First-principles data

Sn₂Zn₃Te₂O₃ (P1) by DD-r²SCANH → computed Eg^dir 1.549 eV